r2SCAN gives Dy2(SO3)2(SO4)·2H2O in C2/c, monoclinic an elastic constant C11 of 128 GPa, an elastic constant C12 of 35.9 GPa, an elastic constant C13 of 28.2 GPa, an elastic constant C22 of 143 GPa, an elastic constant C23 of 33.4 GPa and an elastic constant C33 of 135 GPa.
r²SCAN+rVV10 shifted to the HSE06 gap gives Cd3PI2Br in Pm, monoclinic an index of refraction at 21° to the a-axis for a wavelength of 589 nm of 2.39, a 589 nm refractive index for polarization 22° off the c-axis of 2.44 and a nb(589 nm) of 2.44.
r2SCAN gives Ir5Sn7 in I4mm an Ir 5d electron count per atom (filled states) of 8.2, an iridium 5d band centre (filled states only, Fermi level at zero) of -2.90 eV, a Sn 5s electron count per atom (filled states) of 1.4, a tin 5s band centre (filled states only, Fermi level at zero) of -7.91 eV, a Sn 5p electron count per atom (filled states) of 2.5 and a tin 5p band centre (filled states only, Fermi level at zero) of -3.95 eV.
r²SCAN+rVV10 predicts that KCuBr2 in Cmcm, orthorhombic has a V/N of 27 Å3/atom.
r2SCAN predicts that Sc3ZrRh4 in R-3m, rhombohedral has a shear modulus of 26.7 GPa, a modulus of elasticity of 75.9 GPa, a Poisson's ratio of 0.42, a density of 7.83 g/cm^3, a bulk modulus under hydrostatic loading of 154 GPa and a universal anisotropy index A^U of 5.3.
r²SCAN shifted to the HSE06 gap gives CaGeS2 in Pmc21 a long-wavelength refractive index of 3.09, an optical dielectric constant of 9.53, a refractive index at 589 nm of 3.40, a double refraction at long wavelengths of 0.626, a Δn at 589 nm of 0.905 and a photon energy hν at the 1 per micron onset of direct absorption of 1.11 eV.
r2SCAN gives Mg8PdSi2 in C2/m, monoclinic a bulk resistivity times mean free path along the axis where the product is largest of 34.6 ×10⁻¹⁶ Ω m².
r2SCAN gives Sc2FePtC in P4/mmm, tetragonal an interband imaginary permittivity ε″ at 0.5 eV of 33, an interband imaginary permittivity ε″ at 0.75 eV of 29, an interband imaginary permittivity ε″ at 1 eV of 31, an interband imaginary permittivity ε″ at 1.25 eV of 20, an interband imaginary permittivity ε″ at 1.5 eV of 15 and an interband imaginary permittivity ε″ at 2 eV of 14.